First-principles data

Heusler Cu2HfAl [Fm-3m, no. 225], (100) surface plane
functional: r2SCAN
surface energy: 2.10 J/m2

hexagonal Zr5Sn3Se [P63/mcm, no. 193], (0001) surface plane
functional: r2SCAN
surface energy: 1.43 J/m2

rhombohedral BaZr4S8 [R-3m, no. 166], (01-18) surface plane
functional: r2SCAN+rVV10
surface energy: 0.55 J/m2

cubic Gd3SnO [Pm-3m, no. 221], (111) surface plane
functional: r2SCAN+rVV10
surface energy: 1.06 J/m2

cubic WRu2Be [Fm-3m, no. 225], (311) surface plane
functional: r2SCAN
surface energy: 3.55 J/m2

orthorhombic LaIn4 [Imma, no. 74], (100) surface plane
functional: r2SCAN
surface energy: 0.68 J/m2

monoclinic AgRu(SO4)2 [C2/m, no. 12], (112) surface plane
functional: r2SCAN
surface energy: 0.50 J/m2

orthorhombic La3Ru2Sn3 [Cmcm, no. 63], (041) surface plane
functional: r2SCAN
surface energy: 0.74 J/m2

monoclinic Sr2YAg5S6 [C2/m, no. 12], (31-1) surface plane
functional: r2SCAN
surface energy: 0.47 J/m2

orthorhombic Sr2BiO4 [Pbam, no. 55], (111) surface plane
functional: r2SCAN
surface energy: 0.66 J/m2

triclinic Cd8Al8Sb7AsTe8 [P1, no. 1], (110) surface plane
functional: r2SCAN
surface energy: 0.51 J/m2

L12 MnPd3, (110) surface plane
functional: r2SCAN
surface energy: 1.76 J/m2

ZrAuGa2 [P4/mmm], (101) surface
functional: r2SCAN
surface energy: 1.42 J/m2

ScHf3N [Pm-3m], (211) surface
functional: r2SCAN
surface energy: 1.90 J/m2

tetragonal Hf4TaOs5 [P4/mmm, no. 123], (110) surface plane
functional: r2SCAN
surface energy: 2.57 J/m2

CrB-type ThCo, (010) surface plane, no spin
functional: r2SCAN
surface energy: 0.97 J/m2

orthorhombic SrZnGe2 [Cmcm, no. 63], (131) surface plane
functional: r2SCAN
surface energy: 0.65 J/m2

cubic MoF6 [Im-3m], (111) surface
functional: r2SCAN+rVV10
surface energy: 0.02 J/m2

MnIr2 [Cm], (111) surface
functional: r2SCAN
surface energy: 2.39 J/m2

orthorhombic UTi3Tc4 [Pmmm, no. 47], (112) surface plane
functional: r2SCAN
surface energy: 2.23 J/m2

tetragonal NaFe2As2 [I4/mmm, no. 139], (001) surface plane
functional: r2SCAN
surface energy: 0.28 J/m2

monoclinic AgCd2GaSe4 [Cm, no. 8], (010) surface plane
functional: r2SCAN+rVV10
surface energy: 0.38 J/m2

monoclinic CsHgHF6 [Cm, no. 8], (010) surface plane
functional: r2SCAN
surface energy: 0.20 J/m2

monoclinic Ni4B3 [C2/c, no. 15], (11-1) surface plane, no spin
functional: r2SCAN
surface energy: 2.13 J/m2